orthorhombic HgYCsO<sub>3</sub> in Cmcm, start: HSE06 / derived from G0W0@HSE06 / one-shot GW bandgap correction ΔE<sub>g</sub> on top of HSE06 0.90 eV
hexagonal OsScSi in P-62m / r2SCAN / net magnetization 0.0 μB per atom
cubic TaRb<sub>3</sub>S<sub>4</sub> in I-43m / G0W0 with the Bethe-Salpeter equation (from r2SCAN) / theoretical optical bandgap at the G0W0/BSE level 3.44 eV / lowest direct exciton energy (G0W0+BSE) 3.44 eV / theoretical exciton binding energy included in the optical gap 1.18 eV
MgZnTe2 in Pna21 / r2SCAN+rVV10 / net magnetization 0.0 μB per atom